{"formula": "PtCu5Zn6", "sg": "#65", "xc": "DFT-r2SCAN", "n(Pt 5d) per atom summed over filled states": 9.4, "centroid of the occupied Pt 5d PDOS (EF = 0) [eV]": -3.64, "n(Cu 3d) per atom summed over filled states": 9.8, "centroid of the occupied Cu 3d PDOS (EF = 0) [eV]": -3.35, "n(Zn 3d) per atom summed over filled states": 10, "centroid of the occupied Zn 3d PDOS (EF = 0) [eV]": -7.72}
{"formula": "Rb2Pt3US6", "sg": "#69", "xc": "r²SCAN shifted to the HSE06 gap", "long-wavelength limit of the optical refractive index n∞": 2.42, "high-frequency dielectric constant ε∞": 5.85, "refractive index at 589 nm": 2.63, "optical birefringence (λ → ∞)": 0.244, "optical birefringence at 589 nm": 0.422, "direct absorption onset at α = 1 μm⁻¹ [eV]": 2.20}
{"formula": "TiMnCo2Ir2Al2", "sg": "#115", "xc": "DFT-r2SCAN", "bulk modulus B [GPa]": 207}
{"formula": "NaLiNi(PO4)F", "sg": "#14", "xc": "r²SCAN+U", "n(Ni 3d) per atom summed over filled states": 8.2, "centre of gravity of the occupied Ni 3d states with respect to the top of the valence band [eV]": -2.28, "n(P 3p) per atom summed over filled states": 1.1, "centre of gravity of the occupied P 3p states with respect to the top of the valence band [eV]": -5.21, "n(O 2p) per atom summed over filled states": 5.1, "centre of gravity of the occupied O 2p states with respect to the top of the valence band [eV]": -2.98}